Computed values

formula, space group, case, functional, remark, result
LaCu2P2, I4/mmm, "(100) surface plane, 7.7 Å thick layer", hybrid DFT (HSE06), -, mean density of states in a window of roughly ±0.2 eV centred on E_F 0.215 states/eV per atom
Mo4ReS9Te, Cm, -, r²SCAN+D3(BJ), -, mean interlayer distance 6.317 angstrom
Ti5Ru6Sb, Immm, "(001) surface plane, 19.6 Å thick layer", DFT (r2SCAN), -, workfunction 4.68 eV
BaZn2InSn, P4/nmm, -, rVV10, -, mean density of states in a window of roughly ±0.2 eV centred on E_F 0.361 states/eV per atom
PtNi2CuAl4, P4mm, -, DFT (PBEsol), -, mean density of states in a window of roughly ±0.2 eV centred on E_F 0.320 states/eV per atom; shear modulus (VRH average) 58.90 GPa; isotropic Young's modulus in the Voigt–Reuss–Hill (VRH) scheme 158.1 GPa; elastic tensor component C11 198.9 GPa; elastic tensor component C12 142.4 GPa; elastic tensor component C13 155.3 GPa
La3Pt2NiIn3, P-62m, "(10-10) surface plane, 13.1 Å thick layer", DFT (r2SCAN), -, mean nearest-neighbour (NN) spacing 2.864 angstrom; film thickness measured between the outermost atomic centers 11.72 angstrom; shortest nearest-neighbor distance 2.679 angstrom
BaSrPdAg, F-43m, "neutral vacancy on the Sr sublattice, vs. pure elements, 32 atoms/cell", hybrid DFT (HSE06), doubtful: it includes the strain energy of another functional's geometry, defect formation enthalpy ΔH_f 1.21 eV
WMn2Pt9, P4/mmm, "neutral vacancy on the Mn sublattice, 24-atom simulation cell", DFT (PBEsol), -, mean density of states in a window of roughly ±0.4 eV centred on E_F 0.842 states/eV per atom; spin polarization around the Fermi energy 25.14 %; net spin magnetisation per cell 13.35 Bohr magnetons; maximum local spin moment 3.808 Bohr magnetons
K2BaSnI6, R3, "Ca replacing K (site 1 of 2), 1 of 6 replaced", SCAN0, doubtful, calculated max. energy gap near E_F 2.687 eV
PdF5, C2/c, "neutral F self-interstitial, 36-atom simulation cell", vdW-DF3-opt1, -, mean density of states in a window of roughly ±0.4 eV centred on E_F 0.764 states/eV per atom
FeInGaSe4, I-4, -, hybrid DFT (HSE06), -, magnetic moment per atom 0.57 μ_B/atom
Mg2Pd3Zn4, C2/m, -, vdW-DF-cx, -, mean density of states in a window of roughly ±0.2 eV centred on E_F 0.289 states/eV per atom
MoCo2Ni, I-4m2, -, DFT (r2SCAN), -, lattice parameter a 3.594 angstrom; c-axis length 7.238 angstrom; calculated density 9.680 g/cm³; mean nearest-neighbour (NN) spacing 2.541 angstrom; shortest nearest-neighbor distance 2.541 angstrom
ordered LaP0.2Sb0.8, I4/mmm, -, DFT (r2SCAN), -, lattice parameter a 4.583 angstrom; c-axis length 32.28 angstrom
BaAs2P, C2/m, "(001) surface plane, 9.0 Å thick layer", DFT (r2SCAN), -, E_vac − E_VBM 2.34 eV
Y2AuP2O, C2/m, "(110) surface plane, 7.7 Å thick layer", DFT (r2SCAN), -, calculated VBM–CBM gap 0.34 eV
CaAgF4, I4_1/a, "(110) surface plane, 8.1 Å thick layer", OFR2, "doubtful: the cells may differ in a second way, such as a distortion that only some of them made, so their differences needn't come from the stated change", calculated VBM–CBM gap 0.40 eV
Co2AgCu, I4/mmm, "Ni replacing Cu, 1 of 9 replaced", DFT (PBEsol), -, ΔE_sub -0.13 eV
La6AlSb2, P-62m, -, PET-OMAD-S (machine-learned potential), without LO-TO splitting, ω_max(Γ) 259 cm^-1
MnCu3Al4, P4/mmm, -, SevenNet-l3i5 (machine-learned potential), -, frequency of the lowest Γ-point optical mode (negative values denote imaginary frequencies) 62.27 cm^-1
MgZrSb, P4/nmm, -, DFT (PBEsol), -, cell volume per atom 22.7 Å³ per atom
CsRbHOCl, Cm, "(010) surface plane, 12.9 Å thick layer", WC, -, E_vac − E_VBM 3.27 eV
MgP2, Cmce, "Sn replacing P (4-fold site), 1 of 24 replaced", hybrid DFT (HSE06), -, calculated max. energy gap near E_F 0.363 eV; calculated HOMO-LUMO gap 0.000 eV
Sr3ScRhO6, R-3c, "Pd replacing Rh, 1 of 4 replaced", DFT (PBEsol), -, net spin magnetisation per cell 1 Bohr magnetons; maximum local spin moment 0.522 Bohr magnetons